DFT results

formula  symmetry  functional  elastic constant C44 [GPa]
BaHfO2F2  R3m  SevenNet-0 (machine-learned potential)  60.82